Calculated properties

crystal  symmetry  system  functional  remark  result  lab value
LaFeCoB2  I-4m2  (100) surface, 5.4 Å film  vdW-DF-C09  -  electron work function 3.66 eV  -
PdNiCuSn  I-4m2  Bi substituting for Sn, 1 in 8  HSE06  -  near-Fermi-level density of states (DOS, window half-width ≈ 0.4 eV) 0.346 states/eV per atom  -
monoclinic Nb$_{2}$SnO$_{6}$  C2/c  -  HSE06  -  shortest interatomic distance d$_{min}$ 1.822 Å  -
SrCaGa2  Amm2  -  PBEsol  -  atomic volume 27.2 Å³/atom  -
TiRhCoSn  F-43m  -  PBEsol  not the ground state  total magnetic moment per atom 0.45 μB/atom  -
Na3HoCl6  P21/c  -  HSE06  -  total magnetic moment per atom 0.40 μB/atom  -
cubic SrB$_{6}$  Pm$\bar{3}$m  -  PBEsol+D3(BJ)  doubtful: it includes the strain energy of another functional's geometry  E$_{form}$ -0.46 eV per atom  formation enthalpy = -50.4 kcal/mol (298 K)
orthorhombic NpI$_{3}$  Cmcm  -  HISS  -  max. atomic spin moment m$_{s}$ 3.888 μ_B  -
monoclinic Ge$_{2}$PtS$_{2}$Te$_{2}$  C2/m  ultrathin sheet, 2 layers  r²SCAN  -  computed direct band gap 1.049 eV  -
(110)-oriented tetragonal CrPdO$_{4}$ surface  I4$_{1}$md  8.9 Å film  LDA  -  electron work function 6.47 eV  -
rhombohedral In$_{2}$ZnSiO$_{6}$  R$\bar{3}$  iron replacing silicon, 1 in 4  PBEsol+SOC  -  total spin magnetic moment of the cell 2 μ_B; max. atomic spin moment m$_{s}$ 1.720 μ_B; maximum on-site orbital magnetic moment (absolute value) 0.288 μ_B  -
orthorhombic Zn$_{2}$MgSrF$_{8}$  Cmmm  -  r²SCAN  -  E$_{form}$ -3.24 eV per atom  -
orthorhombic BaO$_{2}$  Pnma  -  PBEsol  -  mass per unit volume 4.739 g/cm³; average nearest-neighbor distance 1.856 Å; a-axis length 7.608 Å; cell length b 5.161 Å; unit cell dimension c 6.044 Å; mean separation ⟨d⟩ between barium and its 8 closest neighbors 2.670 Å  BaO2 (tetragonal, I4/mmm): density = 5.43 g/cm³
(010)-oriented orthorhombic Pd$_{5}$Mo surface  Cmmm  5.8 Å film  HSE06  -  computed band gap 0.00 eV  -
trigonal ordered Ga$_{0.5}$Al$_{0.5}$As  P3m1  neutral aluminum vacancy (site 3 of 3), 36-atom cell, from the pure elements  PBEsol  -  E$_{f}$ 3.73 eV  -
orthorhombic FeCrLa$_{2}$B$_{8}$  Amm2  -  TM  -  near-Fermi-level density of states (DOS, window half-width ≈ 0.4 eV) 0.234 states/eV per atom; electron spin polarization in an energy window around E$_{F}$ 32.66 %; max. atomic spin moment m$_{s}$ 1.706 μ_B  -
monoclinic PtBr$_{2}$I$_{2}$  C2/m  chromium replacing platinum, 1 in 5  r2SCAN+rVV10  doubtful: the moment doesn't fit the electron count, so bands are partly filled on this k-mesh  total spin magnetic moment of the cell 2.58 μ_B; max. atomic spin moment m$_{s}$ 2.964 μ_B  -
cubic AlFeRuTi  F$\bar{4}$3m  copper replacing ruthenium, 1 in 8  PBEsol  -  substitution energy E$_{sub}$ 0.70 eV  -
trigonal Nb$_{2}$TiZrN$_{4}$  P3m1  oxygen replacing nitrogen (next to 3 Nb and 3 Ti), 1 in 16  PBEsol  -  substitution energy E$_{sub}$ -1.43 eV  -
tetragonal GaAg$_{3}$Sr  I4mm  -  HSE06  -  near-Fermi-level density of states (DOS, window half-width ≈ 0.4 eV) 0.378 states/eV per atom  -
Pt3NiO8  -  neutral Pt vacancy in a sheet, 36-atom cell  BEEF-vdW  -  VBM depth below vacuum 7.55 eV  -
triclinic Zr$_{7}$C$_{2}$N$_{5}$  P$\bar{1}$  -  LDA  -  near-Fermi-level density of states (DOS, window half-width ≈ 0.4 eV) 0.296 states/eV per atom  -
monoclinic Ta$_{2}$BaS$_{6}$  C2/m  -  HSE06  -  harmonic mean of the directional hole effective masses 0.592 mₑ  -
trigonal ZnHg$_{2}$MgS$_{4}$  P3m1  -  PBEsol  -  bulk modulus K 62 GPa  -